| Crystal | Symmetry | Case | Functional | Result |
|---|---|---|---|---|
| Ga3O7SrY | Cmm2, #35 | p-type carriers | HSE06 + spin-orbit coupling | thermoelectric power at 600 K and a carrier density of 1e+18 cm⁻³ 784 uV/K; thermoelectric power at 600 K and a carrier density of 1e+19 cm⁻³ 585 uV/K; thermoelectric power at 600 K and a carrier density of 1e+20 cm⁻³ 387 uV/K; thermoelectric power at 600 K and a carrier density of 1e+21 cm⁻³ 191 uV/K |
| NiO10Ta2Te2 | P-1, #2 | - | r²SCAN+U and HSE06 | maximum polar-mode LO frequency ωLO 881 cm^-1 |